DFT results

SrNiCuAl5 (Imm2, #44); DFT (r2SCAN); unscreened Drude ħω_p: 5.14 eV; lowest bare plasma energy over all polarisations: 4.60 eV; lowest plasmon energy: 14.27 eV; solar absorptance of an opaque sample: 40 %; luminous transmittance of a 10 nm thick film: 16 %; hyperbolic spectral bandwidth Δ(ħω): 0.00 eV
Ga5Al (Cmmm, #65); DFT (r2SCAN); unscreened Drude ħω_p: 11.82 eV; lowest bare plasma energy over all polarisations: 11.23 eV; lowest plasmon energy: 13.97 eV; negative of the ratio of the real to the imaginary part of the permittivity at 633 nm: 3.5; solar absorptance of an opaque sample: 7 %; luminous transmittance of a 10 nm thick film: 8 %
VAlAsO (P4/nmm); DFT (r2SCAN); unscreened Drude ħω_p: 2.94 eV; lowest bare plasma energy over all polarisations: 1.50 eV; lowest plasmon energy: 7.19 eV; solar absorptance of an opaque sample: 57 %; luminous transmittance of a 10 nm thick film: 21 %; hyperbolic spectral bandwidth Δ(ħω): 0.21 eV
MgCu4P3 (P4/mmm, #123); DFT (r2SCAN); unscreened Drude ħω_p: 3.94 eV; lowest bare plasma energy over all polarisations: 3.77 eV; lowest plasmon energy: 18.48 eV; solar absorptance of an opaque sample: 56 %; luminous transmittance of a 10 nm thick film: 35 %; hyperbolic spectral bandwidth Δ(ħω): 0.00 eV
SrHfRh2 (P4/mmm); DFT (r2SCAN); unscreened Drude ħω_p: 4.36 eV; lowest plasmon energy: 11.05 eV; negative of the ratio of the real to the imaginary part of the permittivity at 633 nm: 0.21; solar absorptance of an opaque sample: 42 %; luminous transmittance of a 10 nm thick film: 37 %; hyperbolic spectral bandwidth Δ(ħω): 0.00 eV
Zr3RhPt2Al3 (P-62m); DFT (r2SCAN); unscreened Drude ħω_p: 3.62 eV; lowest bare plasma energy over all polarisations: 1.97 eV; lowest plasmon energy: 7.03 eV; solar absorptance of an opaque sample: 45 %; luminous transmittance of a 10 nm thick film: 19 %; hyperbolic spectral bandwidth Δ(ħω): 0.00 eV
Y2MgIr4Si3 (P-4m2, #115); DFT (r2SCAN); unscreened Drude ħω_p: 3.97 eV; lowest bare plasma energy over all polarisations: 3.69 eV; lowest plasmon energy: 19.05 eV; solar absorptance of an opaque sample: 46 %; luminous transmittance of a 10 nm thick film: 26 %; hyperbolic spectral bandwidth Δ(ħω): 0.00 eV
Mg4PdAu5 (C2/m); DFT (r2SCAN); unscreened Drude ħω_p: 6.69 eV; lowest bare plasma energy over all polarisations: 5.93 eV; negative of the ratio of the real to the imaginary part of the permittivity at 633 nm: 1.5; solar absorptance of an opaque sample: 20 %; luminous transmittance of a 10 nm thick film: 31 %; hyperbolic spectral bandwidth Δ(ħω): 0.00 eV
ordered ScGa0.5Al0.5 (P4/mmm, #123); DFT (r2SCAN); unscreened Drude ħω_p: 3.79 eV; lowest plasmon energy: 14.45 eV; negative of the ratio of the real to the imaginary part of the permittivity at 633 nm: 0.03; solar absorptance of an opaque sample: 43 %; luminous transmittance of a 10 nm thick film: 18 %; hyperbolic spectral bandwidth Δ(ħω): 0.00 eV
LaGeSi (Imma, #74); DFT (r2SCAN); unscreened Drude ħω_p: 4.70 eV; lowest bare plasma energy over all polarisations: 4.64 eV; lowest plasmon energy: 14.25 eV; negative of the ratio of the real to the imaginary part of the permittivity at 633 nm: 0.30; solar absorptance of an opaque sample: 39 %; luminous transmittance of a 10 nm thick film: 29 %
TiPdGe (P-62m); DFT (r2SCAN); unscreened Drude ħω_p: 1.55 eV; lowest bare plasma energy over all polarisations: 1.31 eV; lowest plasmon energy: 17.71 eV; solar absorptance of an opaque sample: 46 %; luminous transmittance of a 10 nm thick film: 23 %; hyperbolic spectral bandwidth Δ(ħω): 0.00 eV
Sc2HfRu2 (Cmmm, #65); DFT (r2SCAN); unscreened Drude ħω_p: 3.89 eV; lowest bare plasma energy over all polarisations: 3.31 eV; lowest plasmon energy: 11.95 eV; solar absorptance of an opaque sample: 48 %; luminous transmittance of a 10 nm thick film: 26 %; hyperbolic spectral bandwidth Δ(ħω): 0.04 eV
Ba3Ga2Si4 (C2/m, #12); DFT (r2SCAN); unscreened Drude ħω_p: 3.37 eV; lowest bare plasma energy over all polarisations: 1.90 eV; lowest plasmon energy: 11.56 eV; solar absorptance of an opaque sample: 55 %; luminous transmittance of a 10 nm thick film: 41 %; hyperbolic spectral bandwidth Δ(ħω): 0.00 eV
CrCo2InC (P4/mmm, #123); DFT (r2SCAN); unscreened Drude ħω_p: 3.55 eV; lowest bare plasma energy over all polarisations: 3.08 eV; lowest plasmon energy: 16.12 eV; solar absorptance of an opaque sample: 51 %; luminous transmittance of a 10 nm thick film: 30 %; hyperbolic spectral bandwidth Δ(ħω): 0.00 eV
Y2Ni3Si2 (C2/m, #12); DFT (r2SCAN); unscreened Drude ħω_p: 3.88 eV; lowest bare plasma energy over all polarisations: 2.84 eV; lowest plasmon energy: 16.25 eV; negative of the ratio of the real to the imaginary part of the permittivity at 633 nm: 0.13; solar absorptance of an opaque sample: 45 %; luminous transmittance of a 10 nm thick film: 32 %
Ti4C3P (P6_3/mmc, #194); DFT (r2SCAN); unscreened Drude ħω_p: 3.70 eV; lowest bare plasma energy over all polarisations: 2.93 eV; lowest plasmon energy: 12.53 eV; solar absorptance of an opaque sample: 47 %; luminous transmittance of a 10 nm thick film: 25 %; hyperbolic spectral bandwidth Δ(ħω): 0.00 eV